DFT results

compound & symmetry & case & theory & result \\
\hline
Ru2RhAl3 & Cmmm & in the Ru2NiAl3 lattice & PBEsol & density of states within about 0.2 eV of the Fermi level 0.611 states/eV per atom \\
KCaSb & P4/nmm & - & HSE06 & calculated smallest direct gap 2.306 eV; median energy of the optical transitions 4.112 eV \\